Simulation summary

| formula | space group | case | theory | remark | change in rigid work of separation per Rh atom relative to the pure crystal [eV] | maximum traction under rigid separation [GPa] | relative shift of the maximum traction from the pure-crystal value [%] |
|---|---|---|---|---|---|---|---|
| aluminium (Al) | Fm-3m | cleavage fracture on a (111) plane decorated with Rh_Al substitutional defects, Rh areal density 3.63 nm⁻², i.e. 1 per 4 in-plane primitive cells, uncharged cell, interlayer spacing 2.30 Å at the cut | r2SCAN meta-GGA | not checked against measurements | 0.37 | 15.6 | 14.8 |